Computed values

reaction BH3* + F* → BH2* + HF* on Mo(110) precovered with 10.7 F per nm², surface cell area 1.12 nm²; harmonic transition-state theory on RPBE//rev-vdW-DF2 (remark: the layer rearranges into a higher form than its reference, and a lower one may exist; the layer has a lower arrangement that the search missed); log10 of the forward reaction rate per site in s⁻¹ at unit coverages and 200 °C: -5.7; log10 of the forward reaction rate per site in s⁻¹ at unit coverages and 300 °C: -2.3; log10 of the forward reaction rate per site in s⁻¹ at unit coverages and 400 °C: 0.0
RuCl2(CO)3* + Si(CH3)3* → RuCl(CO)3* + SiCl(CH3)3* on Ru(0001); harmonic transition-state theory on r²SCAN+rVV10//rev-vdW-DF2 (remark: the same calculation in rev-vdW-DF2 missed its lab check on barriers; an earlier saddle may be higher); log10 of the forward reaction rate per site in s⁻¹ at unit coverages and 200 °C: -4.7; log10 of the forward reaction rate per site in s⁻¹ at unit coverages and 300 °C: -1.8; log10 of the forward reaction rate per site in s⁻¹ at unit coverages and 400 °C: 0.3; log10(k_rev/s⁻¹) at 300 °C, per site at unit coverages: 2.4
reaction Rh(acac)(CO)2* → Rh(acac)(CO)* + CO* on Rh(111) precovered with 10.2 H per nm², 1.57 nm² cell, acac: acetylacetonate; harmonic transition-state theory on optB88-vdW//rev-vdW-DF2 (remark: the same calculation in rev-vdW-DF2 missed its lab check on clean surfaces' barriers; may be too fast, as any rise to the separated fragments isn't counted); log10 of the forward rate coefficient in s⁻¹ at 200 °C: 10.0; log10 of the forward rate coefficient in s⁻¹ at 300 °C: 10.6; log10 of the forward rate coefficient in s⁻¹ at 400 °C: 11.0; log10 of the unblocked reaction probability per gas-surface encounter at 300 °C (no blocking by the layer): 0.0
the reaction CHCO* → CHC* + O* on Ir(111); harmonic transition-state theory on optB88-vdW//rev-vdW-DF2 (remark: the same calculation in rev-vdW-DF2 missed its lab check on barriers); log10 of the forward rate coefficient in s⁻¹ at 200 °C: -8.6; log10 of the forward rate coefficient in s⁻¹ at 300 °C: -4.9; log10 of the forward rate coefficient in s⁻¹ at 400 °C: -2.3; log10(k_rev/s⁻¹) at 300 °C, per site at unit coverages: 1.5